{"formula": "Ba2AuP", "sg": "R3m", "case": "(11-20) surface, 4.6 Å film", "xc": "HISS+SOC", "computed smallest direct gap [eV]": 1.741}
{"formula": "zinc-blende AlAs", "sg": "F-43m", "case": "In substituting for Al, 1 in 16", "xc": "r²SCAN", "lattice parameter along the a axis [Å]": 5.701, "average of the 4 shortest interatomic distances from the doping site [Å]": 2.609, "per-atom volume change ΔV/V_0 [%]": 1.329}
{"formula": "AuCuIn", "case": "(001) film, about 14 Å thick (on the ordered crystal's own axes), with Al for the outermost In", "xc": "HSE06", "computed VBM–CBM gap [eV]": 0.00}
{"formula": "H2CoO2", "sg": "P-3m1", "case": "sheet, 1 layer", "xc": "rev-vdW-DF2", "E_f [eV/atom]": -0.80}
{"formula": "SrZrO3", "sg": "C2/c", "case": "(001) surface, 11.1 Å film", "xc": "optB88-vdW", "EA [eV]": 1.50}
{"formula": "CdZn2SeTe2", "sg": "Cm", "xc": "HSE06", "computed widest DOS gap near the Fermi level E_F [eV]": 1.659, "computed ε(lowest unoccupied) − ε(highest occupied) [eV]": 1.659}
{"formula": "Sr2PtH6", "sg": "Cmce, No. 64", "case": "neutral interstitial hydrogen, 36-atom cell, from the pure elements", "xc": "r²SCAN", "remark": "doubtful", "defect formation enthalpy ΔH_f [eV]": 1.08}
{"formula": "Cd3Se2Te", "sg": "Fdd2, No. 43", "case": "(010) face, 19.8 Å film", "xc": "PBEsol", "computed smallest direct gap [eV]": 0.915}
{"formula": "potassium manganese chloride (KMnCl3)", "sg": "I4/mcm, No. 140", "case": "neutral potassium vacancy, 30-atom cell", "xc": "LDA", "computed widest DOS gap near the Fermi level E_F [eV]": 1.518, "computed ε(lowest unoccupied) − ε(highest occupied) [eV]": 0.000}
{"formula": "CdSnSe2", "sg": "P-1, No. 2", "xc": "HSE06", "computed ε(lowest unoccupied) − ε(highest occupied) [eV]": 0.059}
{"formula": "CdZn7O8", "sg": "Pmm2, No. 25", "case": "neutral zinc vacancy (site 4 of 4), 32-atom cell", "xc": "optB86b-vdW", "remark": "doubtful: the moment doesn't fit the electron count, so bands are partly filled on this k-mesh", "computed widest DOS gap near the Fermi level E_F [eV]": 0.482, "computed ε(lowest unoccupied) − ε(highest occupied) [eV]": 0.000}
{"formula": "IrRhZnAl", "sg": "F-43m, No. 216", "xc": "r²SCAN", "mean density of states in a window of roughly ±0.2 eV centred on E_F [states/eV per atom]": 0.240, "average electron speed at the Fermi level [10⁵ m/s]": 9.530}